Simulation summary

crystal; symmetry; system; theory; remark; result
monoclinic Al1 Ga1 In1 N3; Cc; -; PBE+D3(BJ); doubtful: it includes the strain energy of another functional's geometry; E_form -0.6 eV/atom
trigonal C1 Cr4 N1 Sn2; P-3m1; -; PET-OMat-S (machine-learned potential); without LO-TO splitting; top zone-centre optical mode 610 cm^-1
AgThCuS3; Cmcm; -; r²SCAN; doubtful; average electron effective mass 1.22 m_e
SnSe (tin monoselenide); -; ultrathin sheet, ε_biax = +1% in plane; PET-OMat-S (machine-learned potential); -; "strain-induced change in total energy 1.401 meV/atom; average in-plane stress σ2D (+ tensile, − compressive) 0.461 N/m"